Calculated properties

HSE06 hybrid DFT gives MgAl2GeN4 (space group I-42m) a calculated lowest direct bandgap of 4.73 eV, a bandgap calculated with spin–orbit coupling (SOC) of 4.72 eV, a mass density of 3.90 g/cm3 and an E_hull (compound itself excluded from the hull) of 41 meV atom⁻¹.